{"compound": "Ta2CaLi2O7", "space_group": "I4/mmm", "method": "r2SCAN", "DOS effective mass md* of the conduction band [mₑ]": 1.2, "Nc at 300 K [cm⁻³]": 3.3e+19, "CB1–CB2 separation [eV]": 0.12, "hole mass [mₑ]": 2.9, "hole DOS effective mass [mₑ]": 4.3, "hole effective density of states (Nv) at 300 K [cm⁻³]": 2.2e+20}